Calculated properties

At the GFN1-xTB (tight binding) level, TaSi3C4 in P3m1 (remark: without LO-TO splitting) shows a highest Γ-point phonon frequency of 806 1/cm.
At the rSCAN level, ScInN2 in P-4m2 (-0.5% biaxial strain in the (001) plane) shows an orientationally averaged effective hole mass (harmonic average) of 1.101 mₑ, an energy difference ΔE with respect to the unstrained lattice of 0.275 meV atom⁻¹ and a half-trace of the in-plane stress tensor (compression negative) of -0.761 GPa.